Simulation summary

crystal	symmetry	case	theory	remark	result
monoclinic BiCrCl6	#5	-	HSE	-	hole effective mass (harmonic mean over directions) 2.982 m0; largest single-site spin moment (m_max) 2.870 μ_B
Lu2YAlO6	R-3	on the lattice of La2YAlO6	r²SCAN	doubtful	hole effective mass (harmonic mean over directions) 1.575 m0
monoclinic ZrTi3Ni4In2Sb2	#5	-	GGA-PBEsol	doubtful	hole effective mass (harmonic mean over directions) 0.909 m0
BaCaSn2O6	P4/mmm	-	GGA-PBEsol	doubtful	hole effective mass (harmonic mean over directions) 0.985 m0